DFT results

Calculations on Rh(CH₂CHCH₂)₃ + SiH₂Cl₂ → Rh(CH₂CHCH₂)₂(SiHCl₂) + CH₃CHCH₂ (silylation, gas phase) with ωB97M-V//ωB97X-D3(BJ) (remark: not checked against measurements) yield an activation enthalpy at 298 K relative to the separated reactants on the singlet surface of 29.9 kJ/mol.
With r²SCAN-D4//ωB97X-D3(BJ), we obtain for the gas-phase reaction HF + Si(OCH3)(OSiH3)3 → Si(OH)(OSiH3)3 + CH3F (second reactant: a molecular model of a methoxy group; surface modeled: silica) (remark: not checked against measurements) an activation enthalpy at 298 K relative to the separated reactants on the singlet surface of 224.4 kJ/mol.
With r²SCAN-D4//PBE0-D3(BJ), we obtain for the gas-phase reaction Si2Cl6 + HF → Si(SiCl3)FCl2 + HCl (remark: not checked against measurements; the barrier from the reactants' complex may be much higher) an enthalpy of activation, ΔH‡, at T = 298 K for a single step, with separated reactants as the zero of enthalpy of 84.2 kJ/mol.
With CCSD(T)//ωB97X-D3(BJ), we obtain for the gas-phase protolysis SiCl4 + HI → SiCl3I + HCl (remark: the same calculation in ωB97M-V missed its lab check on activation energies; its basis overbinds saddles with such heavy atoms, so the barrier is probably too low) an activation enthalpy at 298 K relative to the separated reactants on the singlet surface of 186.0 kJ/mol.
Calculations on the gas-phase reaction Al(CH3CH(CH2)CH3)2(CH2CHCH2) → Al(CH3CH(CH2)CH3)(CH2CHCH2)(CH3) + CH3CHCH2 with CCSD(T)//PBE0-D3(BJ) (remark: the same calculation in ωB97M-V missed its lab check on main-group barriers; a bond opens before this saddle, over an unknown barrier) yield a single-step activation enthalpy at 298 K of 149.0 kJ/mol.
Calculations on gas-phase CH₃CH₂I activation by Pt(CH₃)₂ through oxidative addition to yield Pt(C₂H₅)(CH₃)₂I with ωB97M-V//ωB97X-D3(BJ) (remark: this method missed its lab check on activation energies; backside and radical paths weren't searched) yield an activation enthalpy at 298 K relative to the separated reactants on the singlet surface of -15.4 kJ/mol.
With rev-vdW-DF2//ωB97M-V, we obtain for the gas-phase reaction SiClI3 → SiClI + I2 (remark: the same calculation in ωB97M-V missed its lab check on main-group barriers) a single-step activation enthalpy at 298 K of 252.7 kJ/mol.
With r²SCAN-D4//ωB97M-V, we obtain for the gas-phase reaction Sr(OiPr)2 → SrH(OiPr) + Me2CO (remark: not checked against measurements; the saddle lies below the separated products) a single-step enthalpy barrier at 298 K of 119.6 kJ/mol.
Calculations on the gas-phase abstraction Ni(tmeda)Cl2 + CH3 → Ni(CH3N(CH2)CH2CH2N(CH3)CH3)Cl2 + CH4 (tmeda: tetramethylethylenediamine) with PW6B95-D3(BJ)//ωB97X-D3(BJ) (remark: the same calculation in ωB97M-V missed its lab check on activation energies; spin-contaminated) yield an enthalpy of activation at 298 K (doublet pathway, from separated reactants) of 91.0 kJ/mol.
With r²SCAN-D4//PBE0-D3(BJ), we obtain for the gas-phase reaction Zr(iBu)4 → ZrH(iBu)3 + Me2C=CH2 (remark: not checked against measurements; the saddle lies below the separated products) a single-step enthalpy barrier at 298 K of 92.2 kJ/mol.
With r²SCAN-D4//PBE0-D3(BJ), we obtain for the gas-phase reaction Al(N(CH3)2)2(CH3O) → AlH(N(CH3)2)(CH3O) + CH3NCH2 (remark: the same calculation in ωB97M-V missed its lab check on main-group barriers; the saddle lies below the separated products) a single-step activation enthalpy at 298 K of 160.1 kJ/mol.
With ωB97M-V//PBE0-D3(BJ), we obtain for the gas-phase reaction Se(OMe)2 + H2O → Se(OH)(OMe) + MeOH (remark: not checked against measurements; the barrier from the reactants' complex may be much higher) an enthalpy of activation, ΔH‡, at T = 298 K for a single step, with separated reactants as the zero of enthalpy of 114.5 kJ/mol, a one-step Gibbs free energy barrier at 298 K and 1 bar relative to the separated reactants of 161 kJ/mol, a one-step Gibbs free energy barrier at 500 K and 1 bar relative to the separated reactants of 192 kJ/mol and a one-step Gibbs free energy barrier at 700 K and 1 bar relative to the separated reactants of 223 kJ/mol.
With r²SCAN-D4//ωB97X-D3(BJ), we obtain for the gas-phase reaction SiCl(CH3)3 + Si(OH)(OSiH3)3 → Si(OH)(CH3)3 + SiCl(OSiH3)3 (second reactant: a molecular model of a lone silanol; surface modeled: silica) (remark: not checked against measurements; a lower saddle may exist) an activation enthalpy at 298 K relative to the separated reactants on the singlet surface of 96.0 kJ/mol.
Calculations on the gas-phase reaction Zr(CH3)2Cp2 → Zr(CH2)Cp2 + CH4 with r²SCAN-D4//PBE0-D3(BJ) (remark: the same calculation in ωB97M-V missed its lab check on main-group barriers) yield a single-step activation enthalpy at 298 K of 149.4 kJ/mol.
With PBE0-D3(BJ)//ωB97X-D3(BJ), we obtain for the gas-phase formation of Rh(CH₂CHCH₂)₂I and CH₃CHCH₂ from Rh(CH₂CHCH₂)₃ and HI by protonolysis (remark: the same calculation in ωB97M-V missed its lab check on activation energies) an activation enthalpy at 298 K relative to the separated reactants on the singlet surface of 9.3 kJ/mol.
With PBE0-D3(BJ), we obtain for the gas-phase reaction Y(tBu)3 → YH(tBu)2 + Me2C=CH2 (remark: not checked against measurements; the saddle lies below the separated products) a single-step enthalpy barrier at 298 K of 52.0 kJ/mol and a single-step entropy of the transition state relative to the reactants at 298 K and 1 bar of -7 J/(mol K).